## YAg2SnSe4 (space group P2/m)
DFT (r2SCAN) results
interband imaginary permittivity ε″ at 0.5 eV: 0.06
interband imaginary permittivity ε″ at 0.75 eV: 1.4
interband imaginary permittivity ε″ at 1 eV: 2.4
interband imaginary permittivity ε″ at 1.25 eV: 2.6
interband imaginary permittivity ε″ at 1.5 eV: 3.9
interband imaginary permittivity ε″ at 2 eV: 7.0

## orthorhombic nickel tin boride (Ni$_{12}$SnB$_5$) (space group Immm)
DFT (r2SCAN) results
interband imaginary permittivity ε″ at 0.5 eV: 119
interband imaginary permittivity ε″ at 0.75 eV: 74
interband imaginary permittivity ε″ at 1 eV: 44
interband imaginary permittivity ε″ at 1.25 eV: 31
interband imaginary permittivity ε″ at 1.5 eV: 26
interband imaginary permittivity ε″ at 2 eV: 20

## cubic cobalt iridium copper germanide (CoIrCuGe) (space group F$\bar{4}$3m)
DFT (r2SCAN) results
interband imaginary permittivity ε″ at 3 eV: 9.9
interband imaginary permittivity ε″ at 5 eV: 9.3

## cubic Ca-Pd-Ag-In compound CaPdAgIn (space group F$\bar{4}$3m)
DFT (r2SCAN) results
interband imaginary permittivity ε″ at 3 eV: 4.9
interband imaginary permittivity ε″ at 5 eV: 5.8

## Ti2PdCu3Al2 (space group P-4m2)
DFT (r2SCAN) results
interband imaginary permittivity ε″ at 3 eV: 11
interband imaginary permittivity ε″ at 5 eV: 14

## LiN (space group Immm)
DFT (r2SCAN) results
interband imaginary permittivity ε″ at 0.5 eV: 4.7
interband imaginary permittivity ε″ at 0.75 eV: 9.2
interband imaginary permittivity ε″ at 1 eV: 12
interband imaginary permittivity ε″ at 1.25 eV: 9.2
interband imaginary permittivity ε″ at 1.5 eV: 11
interband imaginary permittivity ε″ at 2 eV: 8.2

## CrB-type niobium monoboride
DFT (r2SCAN) results
interband imaginary permittivity ε″ at 3 eV: 13
interband imaginary permittivity ε″ at 5 eV: 14

## SbAs3 (space group Pmmn)
DFT (r2SCAN) results
interband imaginary permittivity ε″ at 3 eV: 25
interband imaginary permittivity ε″ at 5 eV: 7.6